PBEsol on rescaled r²SCAN geometries run on tantalum(III) nitride (P-6m2), free-standing 1.3 nm thick (0001) film, 9-atomic-layer slab, Ta termination on both surfaces, ordered N overlayer adsorbed on the upper one at a coverage of 6.7 atoms/nm², 300 K, current ∥ [1-100] (remark: not checked against measurements; a slightly lower magnetic state may exist; for the clean film: functionals differ widely on its moments) finished: ratio to the clean film's ballistic conductance (along the same crystal direction) = 0.856
RPBE on rescaled r²SCAN geometries run on molybdenum monophosphide (P-6m2), free-standing 1.13 nm thick (11-20) film, thickness: 7 atomic layers, top-side adsorbate: ordered Cl at 5.6 atoms/nm², temperature: 300 K, transport direction: [0001] (remark: not checked against measurements; functionals differ widely on its moments; the adsorbed atoms are so close that they probably repel and overlap; for the clean film: very sensitive to the Fermi level) finished: ratio to the clean film's ballistic conductance (along the same crystal direction) = 1.18
PBEsol on rescaled r²SCAN geometries run on titanium disilicide (Fddd), free-standing 0.87 nm thick (111) film, a < b < c setting, 14 atomic layers, Si-terminated on both faces with the cut 0.28 Å above the next Si layer, ordered H adlayer of 4.4 atoms/nm² on the top face, 300 K, current along [1-10] (remark: not checked against measurements; for the clean film: partly reconstructed from the ideal cut) finished: ratio to the clean film's ballistic conductance (along the same crystal direction) = 0.718
PBEsol on rescaled r²SCAN geometries run on copper dialuminide (I4/mcm), free-standing 1.12 nm thick (101) film, atomic layers: 18, termination: Al on Cu (both surfaces), as-cut outer layer spacing: 0.34 Å, adsorbate: O (ordered, top surface), coverage: 4.3 atoms/nm², temperature: 300 K, current direction: [1-1-1] (remark: not checked against measurements; for the clean film: partly reconstructed from the ideal cut) finished: ratio to the clean film's ballistic conductance (along the same crystal direction) = 0.844